Simulation summary

Formula; System; Functional; Remark; Result
low-density amorphous structure of InGaZnO4 at 5.53 grams per cubic centimetre; "Zn atom (bonded to 4 O; 3.42 Å from the defect) at an O vacancy holding one H (charge +1; as H on metal; the missing O was bonded to 3 Ga and 1 Zn; nearest metals Ga at 2.1 Å, Zn at 2.2 Å, Ga at 2.4 Å, Ga at 2.5 Å and Ga at 3.1 Å)"; r²SCAN; "such values missed their lab check; a learned potential made the glass; the structure isn't a minimum in HSE06"; "⁶⁷Zn quadrupolar coupling constant C_Q -26.5 MHz; asymmetry η_Q of the quadrupole coupling tensor 0.67"
amorphous Ga-Zn oxide (Ga:Zn = 1:2); "Zn atom (bonded to 4 O; 3.14 Å from the defect) at an O vacancy (charge 0; the missing O was bonded to 1 Ga and 3 Zn; nearest metals Zn at 1.5 Å, Ga at 1.7 Å, Zn at 2.0 Å, Zn at 3.1 Å and Zn at 3.2 Å)"; HSE06 on r2SCAN geometries; "such values missed their lab check; a learned potential made the glass"; ⁶⁷Zn quadrupolar coupling constant C_Q -28.4 MHz
amorphous InGaZnO_x (In/Ga/Zn molar ratio 3/1/2); "Zn atom (bonded to 6 O; 3.61 Å from the defect) at an O vacancy holding one H (charge +1; as H on metal; the missing O was bonded to 3 In; nearest metals In at 2.1 Å, In at 2.2 Å, In at 2.6 Å, Zn at 3.3 Å and Zn at 3.5 Å)"; r²SCAN; "such values missed their lab check; a learned potential made the glass"; "⁶⁷Zn quadrupolar coupling constant C_Q 14.5 MHz; asymmetry η_Q of the quadrupole coupling tensor 0.28"
amorphous InGaZnO_x (In/Ga/Zn molar ratio 1/3/6); "Zn atom (with a share of the trapped electrons; neighbours O at 1.89 and 1.97 Å; nearest metal Ga at 2.37 Å; 2.52 Å from the defect) at an O vacancy holding one H (charge -1; as H on metal; the missing O was bonded to 2 Ga and 1 Zn; nearest metals Ga at 1.8 Å, Zn at 2.0 Å, Ga at 2.4 Å, Zn at 2.5 Å and Zn at 3.1 Å)"; LAK on r2SCAN geometries; "such values missed their lab check; a learned potential made the glass; it may ionize in a larger cell; metals trap two of the electrons, and in HSE06 such forms are almost never as stable as charge +1"; "⁶⁷Zn quadrupolar coupling constant C_Q 50.5 MHz; asymmetry η_Q of the quadrupole coupling tensor 0.39"
amorphous In-Ga-Zn oxide (In:Ga:Zn = 1:1:2); "Zn atom (with a share of the trapped electrons; neighbours O at 1.97, 2.01 and 2.11 Å; nearest metal Ga at 2.57 Å; 3.63 Å from the defect) at interstitial H (charge -1; as a hydroxyl; nearest metals Zn at 2.4 Å, Zn at 2.5 Å, In at 2.7 Å, Zn at 2.8 Å and Zn at 3.3 Å)"; r²SCAN; "such values missed their lab check; a learned potential made the glass; metals trap two of the electrons, and in HSE06 such forms are almost never as stable as charge +1; includes a lasting rearrangement of the glass"; "⁶⁷Zn quadrupolar coupling constant C_Q -14.6 MHz; asymmetry η_Q of the quadrupole coupling tensor 0.76"
amorphous InGaZnO_x (In/Ga/Zn molar ratio 1/1/4); Zn atom (bonded to 4 O at 1.89 to 2.15 Å), defect-free, quenched sample 3; r²SCAN; "such values missed their lab check; a learned potential made the glass"; "⁶⁷Zn quadrupolar coupling constant C_Q -25.5 MHz; asymmetry η_Q of the quadrupole coupling tensor 0.73"
amorphous In-Ga-Zn oxide (In:Ga:Zn = 2:1:1); "Zn atom (with a share of the trapped electrons; neighbours O at 1.88 and 2.03 Å; H at 1.76 Å; nearest metal In at 2.68 Å; 1.47 Å from the defect) at an O vacancy holding one H (charge -1; as H on metal; the missing O was bonded to 2 In and 2 Zn; nearest metals Zn at 1.5 Å, In at 2.1 Å, In at 2.2 Å, Zn at 2.4 Å and In at 3.4 Å)"; r²SCAN; "such values missed their lab check; a learned potential made the glass; it may ionize in a larger cell; metals trap two of the electrons, and in HSE06 such forms are almost never as stable as charge +1"; "⁶⁷Zn quadrupolar coupling constant C_Q -17.2 MHz; asymmetry η_Q of the quadrupole coupling tensor 0.86"
amorphous InGaZnO_x (In/Ga/Zn molar ratio 2/1/2); Zn atom (bonded to 5 O at 1.95 to 2.31 Å), defect-free, quenched sample 2; r2SCAN with semicore states; "such values missed their lab check; a learned potential made the glass"; ⁶⁷Zn quadrupolar coupling constant C_Q -21.1 MHz
amorphous Ga-Zn-O with Ga:Zn = 1:5; Zn atom (bonded to 4 O at 1.93 to 2.04 Å) (the lower in coupling of 2 such), defect-free, quenched sample 2; r2SCAN with semicore states; "such values missed their lab check; a learned potential made the glass"; ⁶⁷Zn quadrupolar coupling constant C_Q 9.3 MHz
amorphous In-Zn-O with In:Zn = 1:5; "Zn atom (bonded to 4 O; to 5 O without the defect; 2.69 Å from the defect) at interstitial H (charge +1; as a hydroxyl; nearest metals Zn at 2.4 Å, Zn at 2.4 Å, Zn at 2.6 Å, Zn at 2.7 Å and Zn at 2.7 Å)"; HSE06 on r2SCAN geometries; "such values missed their lab check; a learned potential made the glass"; ⁶⁷Zn quadrupolar coupling constant C_Q 23.9 MHz
amorphous In-Zn-O with In:Zn = 1:3; "Zn atom (bonded to 4 O; to 5 O without the defect; 3.37 Å from the defect) at an O vacancy holding two H (charge 0; as two H on metals; the missing O was bonded to 3 In and 1 Zn; nearest metals In at 2.1 Å, Zn at 2.1 Å, In at 2.2 Å, In at 2.6 Å and Zn at 2.9 Å)"; LAK on r2SCAN geometries; "such values missed their lab check; a learned potential made the glass"; ⁶⁷Zn quadrupolar coupling constant C_Q 18.6 MHz
amorphous InGaZnO_x (In/Ga/Zn molar ratio 2/3/1); Zn atom (bonded to 4 O at 1.84 to 2.00 Å), defect-free, quenched sample 2; r2SCAN with semicore states; "such values missed their lab check; a learned potential made the glass"; ⁶⁷Zn quadrupolar coupling constant C_Q -23.8 MHz